Calculated properties

| formula | system | theory | remark | result |
|---|---|---|---|---|
| amorphous SiO2 slab bearing 4.1 OH per square nanometer of surface | band of the wag of CH2 bonded to C and N (mixed with the umbrella of CH3 bonded to C; twist of CH2 bonded to C and N; one mode per cell) at the reacting site after the step O-H* + (O)2Hf(NEtMe)2* → (O)3Hf(NEtMe)* + HNEtMe (earlier: Hf(NEtMe)4 binds at O-H and loses NEtMe as HNEtMe, then the grafted group loses NEtMe as HNEtMe to another O-H), 1.5 nm² supercell | rev-vdW-DF2 | such values missed their lab check in r2SCAN+rVV10; one small patch, and a learned potential made the glass; the product may have lower forms | harmonic wavenumber 1338 cm-1 |
| β-Si3N4(10-10) surface terminated with 4.5 NH2 and 4.5 NH per nm² | band of the symmetric C-H stretch of CH3 bonded to N (the lower in wavenumber of 2 such; one mode per cell) at the reacting site after the step N-H* + Hf(NMe2)4 → N-Hf(NMe2)3* + HNMe2, 1.3 nm² supercell | r²SCAN+rVV10 | such values missed their lab check in r2SCAN+rVV10; the product may have lower forms | harmonic wavenumber 2866 cm-1; anharmonic wavenumber (Morse estimate) 2738 cm-1; harmonic wavenumber with D in place of H 2062 cm-1 |